[Meep, on r²SCAN with the gap of HSE06] BaLaGaO4 in P2_12_12_1, #19, gap: HSE06, wavelength: 208, period: 108, width: 32, height: 162: wire-grid PER at 208 nm = 2.3 dB, wire-grid transmission for the passed polarisation at 208 nm = 82 %